{"formula": "aqueous species Ti(C4H3O6)(OH)3(H2O)²⁻", "case": "distorted octahedral, singlet, ligand bound by 1 alcohol O and 1 carboxyl O, protonated at alcohol O; ligand, in any protonation state: L-tartrate", "xc": "ωB97M-V/SMD//B3LYP-D4 with no outer waters", "HOMO energy [eV]": -9.502, "E_LUMO (possibly a diffuse state) [eV]": 0.771, "solvation energy ΔE_solv in implicit solvent [kJ/mol]": -803.8, "total dipole moment (COM origin) [D]": 10.42}
{"formula": "aqueous [WO(H2PO4)2(OH)2(H2O)]", "case": "distorted octahedral, singlet, ligand bound by 2 phosphoryl O, protonated at phosphoryl O ×4; ligand, in any protonation state: phosphate", "xc": "ωB97M-V/SMD//B3LYP-D4 with no outer waters", "HOMO energy [eV]": -10.926, "E_LUMO (possibly a diffuse state) [eV]": -0.451, "solvation energy ΔE_solv in implicit solvent [kJ/mol]": -222.9, "electric dipole moment [D]": 14.76}
{"formula": "[Co(C6H5N3)(H2O)5]2+ (solvent: water)", "case": "octahedral, quartet, ligand bound by 1 ring N, protonated at ring N; ligand, in any protonation state: benzotriazole", "xc": "ωB97M-V/SMD//B3LYP-D4 with no outer waters", "HOMO energy [eV]": -9.309, "E_LUMO (possibly a diffuse state) [eV]": 0.078, "solvation energy ΔE_solv in implicit solvent [kJ/mol]": -794.7, "total dipole moment (COM origin) [D]": 7.58}
{"formula": "triply charged cation [In(C3H3NS)(H2O)5]³⁺ in water", "case": "octahedral, singlet, ligand bound by 1 ring N; ligand, in any protonation state: thiazole", "xc": "ωB97M-V/SMD//B3LYP-D4 with no outer waters", "HOMO energy [eV]": -10.181, "E_LUMO (possibly a diffuse state) [eV]": -0.151, "solvation energy ΔE_solv in implicit solvent [kJ/mol]": -1802.0, "total dipole moment (COM origin) [D]": 14.84}
{"formula": "aqueous [In(C6H4O2)2(H2O)2]⁻ ion", "case": "octahedral, singlet, ligand bound by 4 phenolic O; ligand, in any protonation state: catecholate", "xc": "ωB97M-V/SMD//B3LYP-D4 with no outer waters", "HOMO energy [eV]": -7.238, "E_LUMO (possibly a diffuse state) [eV]": 0.453, "solvation energy ΔE_solv in implicit solvent [kJ/mol]": -292.9, "total dipole moment (COM origin) [D]": 3.55}
{"formula": "aqueous [MoO2(C3H4O3)(OH)(H2O)]⁻", "case": "distorted octahedral, singlet, ligand bound by 1 alcohol O and 1 carboxyl O; ligand, in any protonation state: L-lactate", "xc": "ωB97M-V/SMD//B3LYP-D4 with no outer waters", "HOMO energy [eV]": -9.802, "E_LUMO (possibly a diffuse state) [eV]": 0.386, "solvation energy ΔE_solv in implicit solvent [kJ/mol]": -286.5, "total dipole moment (COM origin) [D]": 7.15}
{"formula": "aqueous [V(OH)(H2O)5]⁺ ion", "case": "oct., spin mult. 4", "xc": "ωB97M-V/SMD//B3LYP-D4 with no outer waters", "HOMO energy [eV]": -6.987, "E_LUMO (possibly a diffuse state) [eV]": 0.433, "solvation energy ΔE_solv in implicit solvent [kJ/mol]": -360.9, "total dipole moment (COM origin) [D]": 7.64}
{"formula": "aqueous [Co(C5H10NO2S)(H2O)3]⁺ ion", "case": "octahedral, quartet, ligand bound by 1 amine N, 1 carboxyl O and 1 thioether S; ligand, in any protonation state: L-methioninate", "xc": "ωB97M-V/SMD//B3LYP-D4 with no outer waters", "HOMO energy [eV]": -8.866, "E_LUMO (possibly a diffuse state) [eV]": 0.519, "solvation energy ΔE_solv in implicit solvent [kJ/mol]": -392.0, "total dipole moment (COM origin) [D]": 19.12}
{"formula": "aqueous [Si(C2H3NO2)(OH)3]⁻ ion", "case": "trigonal bipyramidal, singlet, ligand bound by 1 O on N and 1 carbonyl O; ligand, in any protonation state: acetohydroxamate", "xc": "ωB97M-V/SMD//B3LYP-D4 with no outer waters", "HOMO energy [eV]": -8.657, "E_LUMO (possibly a diffuse state) [eV]": 0.816, "solvation energy ΔE_solv in implicit solvent [kJ/mol]": -279.4, "total dipole moment (COM origin) [D]": 1.47}
{"formula": "aqueous species TiOCl2(OH)2²⁻", "case": "distorted trigonal bipyramidal, singlet", "xc": "ωB97M-V/SMD//B3LYP-D4 with no outer waters", "HOMO energy [eV]": -9.515, "E_LUMO (possibly a diffuse state) [eV]": 0.767, "solvation energy ΔE_solv in implicit solvent [kJ/mol]": -809.6, "total dipole moment (COM origin) [D]": 3.54}
{"formula": "aqueous [TaOCl(OH)3(H2O)]⁻ ion", "case": "singlet state, distorted octahedral geometry", "xc": "ωB97M-V/SMD//B3LYP-D4 with no outer waters", "HOMO energy [eV]": -9.734, "E_LUMO (possibly a diffuse state) [eV]": 0.727, "solvation energy ΔE_solv in implicit solvent [kJ/mol]": -312.8, "total dipole moment (COM origin) [D]": 8.04}
{"formula": "[TiO(H2O)5]2+ (solvent: water)", "case": "singlet with an octahedral ligand arrangement", "xc": "ωB97M-V/SMD//B3LYP-D4 with no outer waters", "HOMO energy [eV]": -12.238, "E_LUMO (possibly a diffuse state) [eV]": -0.121, "solvation energy ΔE_solv in implicit solvent [kJ/mol]": -983.9, "total dipole moment (COM origin) [D]": 10.23}
{"formula": "aqueous species SnF5(OH)²⁻", "case": "singlet with an octahedral ligand arrangement", "xc": "ωB97M-V/SMD//B3LYP-D4 with no outer waters", "HOMO energy [eV]": -10.761, "E_LUMO (possibly a diffuse state) [eV]": 0.548, "solvation energy ΔE_solv in implicit solvent [kJ/mol]": -845.0, "total dipole moment (COM origin) [D]": 2.64}
{"formula": "aqueous [Pb(C5H7O2)(H2O)3]⁺", "case": "roughly square pyramidal, singlet, ligand bound by 2 carbonyl O; ligand, in any protonation state: acetylacetonate", "xc": "ωB97M-V/SMD//B3LYP-D4 with no outer waters", "HOMO energy [eV]": -8.874, "E_LUMO (possibly a diffuse state) [eV]": 0.635, "solvation energy ΔE_solv in implicit solvent [kJ/mol]": -287.1, "total dipole moment (COM origin) [D]": 2.67}
{"formula": "[Fe(C6H4NO2)(H2O)4]2+ (solvent: water)", "case": "octahedral, sextet, ligand bound by 1 carboxyl O and 1 ring N; ligand, in any protonation state: picolinate", "xc": "ωB97M-V/SMD//B3LYP-D4 with no outer waters", "HOMO energy [eV]": -10.360, "E_LUMO (possibly a diffuse state) [eV]": -2.162, "solvation energy ΔE_solv in implicit solvent [kJ/mol]": -933.9, "total dipole moment (COM origin) [D]": 20.84}
{"formula": "aqueous [RuF2(OH)2(H2O)2]⁻", "case": "octahedral, doublet", "xc": "ωB97M-V/SMD//B3LYP-D4 with no outer waters", "HOMO energy [eV]": -8.167, "E_LUMO (possibly a diffuse state) [eV]": 0.775, "solvation energy ΔE_solv in implicit solvent [kJ/mol]": -397.8, "total dipole moment (COM origin) [D]": 0.03}
{"formula": "aqueous [MoF(H2O)5]²⁺", "case": "octahedral, quartet", "xc": "ωB97M-V/SMD//B3LYP-D4 with no outer waters", "HOMO energy [eV]": -9.026, "E_LUMO (possibly a diffuse state) [eV]": 0.308, "solvation energy ΔE_solv in implicit solvent [kJ/mol]": -1011.8, "total dipole moment (COM origin) [D]": 13.15}